DFT results

crystal & space group & case & method & remark & isotropic average of the dilute-limit defect resistivity per at.% [μΩ cm per at.%] \\
\hline
MoSi$_{2}$ & I4/mmm & oxygen displaced off-center from the silicon lattice site & PBEsol + defect scattering theory & not checked against measurements; only the initial slope, as a whole at.% may add far less; may not be converged with the cell's size & 104 \\